Simulation summary

Q: What does MACE-MPA-0 (machine-learned potential) give for Pd2Ni2GeSi3 (Pm) (+1.5% biaxial strain in the (010) plane)?
A: The cell volume per atom is 13.9 Å³ per atom.

Q: What does rev-vdW-DF2 give for GeBiSbTe4 (No. 160) (-0.8% axial strain in the [1-100] direction)?
A: The cell volume per atom is 30.8 Å³ per atom.